At the harmonic transition-state theory on optB88-vdW//rev-vdW-DF2 level, the elementary step Ir(acac)3* → Ir(CH3C(O)CC(CH3)O)(acac)2* + H* on Ir(211) with 5.5 CH3 nm⁻² preadsorbed (1.82 nm² cell, acac: acetylacetonate) (remark: the same calculation in rev-vdW-DF2 missed its lab check on clean surfaces' barriers; any barrier to entering the layer is left out; may be too fast, as any rise to the separated fragments isn't counted) shows a log10 γ (reaction probability per gas-phase collision with the surface, no blocking by the layer, 300 °C) of -4.8.

At the harmonic transition-state theory on RPBE//rev-vdW-DF2 level, the reaction RuCp2* → Ru(cyclo[CCHCHCHCH])(Cp)* + H* on Ru(10-15) precovered with 1.8 (Cp) per nm² (surface cell area 1.69 nm²) (remark: may be too fast, as any rise to the separated fragments isn't counted) shows a log10 γ (reaction probability per gas-phase collision with the surface, no blocking by the layer, 300 °C) of -12.3.

According to harmonic transition-state theory on optB88-vdW//rev-vdW-DF2, the reaction Mo(CH2CHCH2)Cp(CO)2* → Mo(CH2CHCH2)Cp(CO)* + CO* on Mo(321) precovered with 10.8 O per nm² (surface cell area 1.67 nm²) (remark: the same calculation in rev-vdW-DF2 missed its lab check on clean surfaces' barriers; the barrier may be far too high, as the path may not begin at the reactant's lowest pose; the saddle has no imaginary mode on a rigid slab; may be too fast, as any rise to the separated fragments isn't counted) has a log10 γ (reaction probability per gas-phase collision with the surface, no blocking by the layer, 300 °C) of -13.1.

According to harmonic transition-state theory on optB88-vdW//rev-vdW-DF2, the reaction Rh(acac)3* → Rh(acac)2* + acac* on Rh(111) precovered with 3.8 CO per nm² (1.57 nm² cell, acac: acetylacetonate) (remark: the same calculation in rev-vdW-DF2 missed its lab check on clean surfaces' barriers; any barrier to entering the layer is left out; DFT didn't follow the whole path; may be too fast, as any rise to the separated fragments isn't counted) has a log10 γ (reaction probability per gas-phase collision with the surface, no blocking by the layer, 300 °C) of 0.0.